Computed values

* Al-terminated Al<sub>3</sub>Ti(110) slab carrying adsorbed Ti(CH<sub>3</sub>CH(CH<sub>3</sub>)O): rev-vdW-DF2 shortest Ti–Al bond length between adsorbate and surface 2.66 Å, carbon–carbon bond length in the adsorbate 1.52 Å, Ti–O bond length in the adsorbate 1.78 Å, C–O bond length in the adsorbate 1.42 Å
* an extra Cu atom in amorphous SiOₓ with x = 1.5, mean over cells' lowest sites: HSE06 on r2SCAN geometries (remark: not checked against measurements; the glass is a bond-switching model) (+1/0) level relative to the valence band maximum 2.18 eV, (0/-1) level relative to the valence band maximum 2.55 eV
* monoclinic HfO<sub>2</sub>, phosphorus dopant on a hafnium site (P<sub>Hf</sub>), charge -1, P relaxed off the site: DFT (r2SCAN) d(P–O) for the 4th closest O atom among the neighbours of P and of its initial site 2.72 Å, longitudinal spring constant between phosphorus and its 4th nearest oxygen atom among the neighbors of its relaxed and initial positions -0.3 eV/Å², d(P–O) for the 5th closest O atom among the neighbours of P and of its initial site 2.76 Å, longitudinal spring constant between phosphorus and its 5th nearest oxygen atom among the neighbors of its relaxed and initial positions -0.2 eV/Å², d(P–O) for the 6th closest O atom among the neighbours of P and of its initial site 2.77 Å, longitudinal spring constant between phosphorus and its 6th nearest oxygen atom among the neighbors of its relaxed and initial positions -0.4 eV/Å²
* Al(N(CH<sub>3</sub>)<sub>2</sub>)2Cl/CoAl(110) (Al/Co termination): detailed balance with unit sticking on RPBE//rev-vdW-DF2 (remark: the same calculation in rev-vdW-DF2 missed its lab check on binding energies) log10 of the thermal desorption rate constant k<sub>des</sub> in s⁻¹ at 200 °C 10.0, log10 of the thermal desorption rate constant k<sub>des</sub> in s⁻¹ at 300 °C 11.6, log10 of the thermal desorption rate constant k<sub>des</sub> in s⁻¹ at 400 °C 12.8
* amorphous Ga2O3, Ga atom (bonded to 4 O; 3.89 Å from the defect) at an O vacancy (charge +2; the missing O was bonded to 3 Ga; nearest metals Ga at 2.3 Å, Ga at 2.4 Å, Ga at 2.7 Å, Ga at 3.0 Å and Ga at 3.3 Å): DFT (r2SCAN) (remark: not checked against measurements; a learned potential made the glass; without the cell's charged background, about 0.2 eV higher per unit of positive charge; with the core hole its sign may differ) initial-state gallium 1s core-electron binding energy minus its mean value in the film without defects 0.30 eV, initial-state contribution to the Ga 1s binding energy shift, referenced to the same atom with no defect present -0.04 eV
* reaction Ru(EtCp)2* → Ru(cyclo[C(CH2CH3)CCHCHCH])(EtCp)* + H* on Ru(10-15): rev-vdW-DF2 (remark: this method missed its lab check; the barrier may be too low, as DFT didn't follow the whole path) activation energy from the adsorbed reactant 0.56 eV, apparent activation barrier, referenced to the gas-phase reactant -2.51 eV
* amorphous Si<sub>3</sub>N<sub>4</sub> with F and NH surface densities of 4.3 and 4.3 nm⁻², respectively, etch step (*N)2SiF2 + HF(g) + NH3(g) → (*N)SiF3 + *NH + NH3(g) (HF breaking the Si-N back bond, with NH3 as the proton's relay; once the site has reacted with 1 HF), at the Si that starts bonded to F at 1.58, F at 1.58, N at 1.72 and N at 1.74 Å, whose 1.72 Å bond breaks, 1.16 nm² cell: transition-state theory on r2SCAN+rVV10 (remark: this method missed its lab check on barriers; a higher saddle may lie on the way; a lower adsorbed state, with the proton already passed, may exist; its edge-sharing tetrahedra may be unusually reactive; one patch of a glass that a learned potential made; one site of one small amorphous model; the surface is metastable, as it has a lower form) log10 k (k in s⁻¹, reaction from the adsorbed state, 25 °C) -0.4, log10 k (k in s⁻¹, reaction from the adsorbed state, 250 °C) 4.9, log10 k (k in s⁻¹, reaction from the adsorbed state, 600 °C) 7.8
* B interstitial solute at the (111) TB in MnP-type NiSi, one solute atom per 1.14 nm²: DFT (PBEsol) (remark: not checked against measurements; the cut leaves faces that lie above the crystal's plain ones) Rice-Wang embrittlement energy per solute atom, signed negative for embrittlers and positive for cohesion enhancers, solute not redistributed after cleavage 0.96 eV
* rutile GeO<sub>2</sub>, phosphorus dopant on an oxygen site (P<sub>O</sub>): hybrid DFT (HSE06) (remark: not checked against measurements) ZPL position for hole capture by a center of charge -1 3.43 eV, relaxation energy for hole capture in charge state -1 1.06 eV, mean phonon energy ħω for hole capture at q = -1 66 meV, lower bound on the Huang–Rhys factor S for hole capture in charge state -1 16.2, classical nonradiative hole-trapping barrier (defect charge -1 before capture) 1.33 eV, luminescence band maximum for radiative capture of a hole by the defect with charge -1 2.37 eV
* Fe_Hf in free-standing monolayer 1T-HfS<sub>2</sub>: dielectric-dependent range-separated hybrid r2SCAN favored charge state with the Fermi energy at the gap centre -1 e, upper limit of the stable charge-state range 2 e, lower end of the range of stable charges -2 e
* fcc Cu Σ9 (221)[1-10] symmetrical tilt grain boundary with Mg impurity, one solute atom per 0.77 nm²: DFT (r2SCAN) (remark: not checked against measurements) free surface segregation energy E<sub>seg</sub> (bulk Cu substitutional reference, as-cleaved solute site, exothermic negative) -0.56 eV
* Bi4 cluster adsorbed on clean alpha-Al<sub>2</sub>O<sub>3</sub>(0001), unreacted with the surface: rev-vdW-DF2 (remark: the same calculation in r2SCAN+rVV10 missed its lab check; the flat form isn't level) energy of the heaped or upright form less the flat-lying form -0.49 eV
* the gas-phase reaction HfCl3(OiPr) → HfCl3(OH) + propene: CCSD(T)//PBE0-D3(BJ) (remark: not checked against measurements) ΔH‡ (298 K), one step 240.6 kJ/mol
* a-InGaZnO<sub>4</sub>, In atom (bonded to 6 O; 3.98 Å from the defect) at an O vacancy (charge 0; the missing O was bonded to 2 In, 1 Ga and 1 Zn; nearest metals In at 2.0 Å, In at 2.1 Å, Ga at 2.4 Å, Zn at 2.4 Å and In at 3.2 Å): HSE06 on r2SCAN geometries (remark: such values missed their lab check, which had only other elements; a learned potential made the glass) ¹¹⁵In NQCC (C_Q) 261 MHz
* OH on N's site in free-standing monolayer h-BN: rev-vdW-DF2 (remark: not checked against measurements) formation energy when neutral (from O2 gas, H2 gas and N2 gas) -0.63 eV
* aqueous conversion of [In(C2H8N2)2(H2O)2]³⁺ (octahedral, singlet, ligand bound by 4 amine N) to [In(C2H8N2)(C2H9N2)(OH)(H2O)2]³⁺ (octahedral, singlet, ligand bound by 3 amine N, protonated at amine N), balanced by liquid water; ligand, in any protonation state: ethylenediamine: r2SCAN-D4/SMD//B3LYP-D4 with no outer waters (remark: not checked against measurements) change in standard Gibbs free energy at 25 °C 11.2 kJ/mol
* Zr(NEtMe)4 adsorbed on a free monolayer of WSe2, coverage 0.66 per nm², intact: r2SCAN+rVV10 (remark: not checked against measurements) electronic adsorption energy ΔE<sub>ads</sub>, exothermic negative -0.87 eV
* ion-pair production in the gas phase (e + SiFBrI → SiBrI⁺ + F⁻ + e): r2SCAN-D4//ωB97X-D3(BJ) (remark: not checked against measurements) thermochemical threshold at 0 K 10.32 eV
* bare Mo(110), surface Mo atom (bonded to H and 10 Mo, and to 2 C and Ru of the adsorbate; 0.3 Å above the adsorbate-free surface's top heavy atom) beside intact adsorbed RuCpEt(CO)2, coverage 0.89 per nm²: r2SCAN+rVV10 molybdenum–hydrogen bond length 1.93 Å, length of the shortest molybdenum–molybdenum bond 2.65 Å, longest Mo–Mo bond length 3.30 Å, minimum Mo–C bond distance to the adsorbed species 2.38 Å, length of the longest molybdenum–carbon bond to the adsorbed species 2.47 Å, Mo–Ru(ads) bond length 2.73 Å
* silicon vacancy (V_Si) in the vicinity of the Si(001)-HfO<sub>2</sub> interface, 8.5 Å into the Si from interface 1, the upper (001) face of Si against HfO2, at a site bonded to 4 Si: TASK (remark: one site in one model; one charge is only metastable; the same calculation in HSE06 missed its lab check) defect level (+2/+1) above E<sub>V</sub> of silicon -0.49 eV, defect level (+1/0) above E<sub>V</sub> of silicon -0.11 eV
* As_Si in C54-TiSi<sub>2</sub>(131) (Si/Ti termination, site depth 0.5 Å), axes a < b < c: rev-vdW-DF2 vertical position of As above the clean surface's outermost atoms -0.34 Å, As offset from the lattice site 0.21 Å, shortest As–Ti distance 2.56 Å, shortest As–Si distance 2.57 Å, Bader charge on As -0.78 e, maximum relaxation distance of any host atom 0.17 Å
* dissociation of adsorbed SiH<sub>3</sub>F into adsorbed SiH<sub>3</sub> and F on W(110): harmonic transition-state theory on r2SCAN+rVV10//rev-vdW-DF2 (remark: the same calculation in rev-vdW-DF2 missed its lab check on barriers; it probably has a faster way to split) log10 of the forward rate coefficient in s⁻¹ at 200 °C 4.8, log10 of the forward rate coefficient in s⁻¹ at 300 °C 6.2, log10 of the forward rate coefficient in s⁻¹ at 400 °C 7.2, log10 of the backward rate constant in site⁻¹ s⁻¹ at 300 °C and unit coverages 9.1, log10 γ at 300 °C, γ = reaction probability per gas-surface collision 0.0
* two-atom system of uncharged Al and Nb in free space, lowest electronic state found, head-on collision, by centre-of-mass energy: scalar-relativistic Hartree-Fock (remark: not checked against measurements) distance of closest approach r<sub>0</sub> at E = 1000 eV 0.511 Å, distance of closest approach r<sub>0</sub> at E = 3000 eV 0.3371 Å
* InGaZnO<sub>4</sub>:Ce (R3m, 11.1% substitution on the Ga site, [Ce] = 1.4×10²¹ cm⁻³), crystal with Ga and Zn in separate layers, periodic array of neutral dopants, at the undoped r2SCAN lattice, no spin-orbit coupling: LAK on r2SCAN geometries (remark: not checked against measurements; dopant states pin the Fermi level, so the carrier count is an estimate) mean energy of the lowest majority-spin Ce f level in the conduction band (above the valence band edge) 2.60 eV, bottom of the lowest majority-spin Ce f level in the conduction band (above the valence band edge) 2.50 eV, top of the lowest majority-spin Ce f level in the conduction band (above the valence band edge) 2.65 eV, filling of the lowest majority-spin Ce f level in the conduction band 95 %, share on Ce of the lowest majority-spin Ce f level in the conduction band 86 %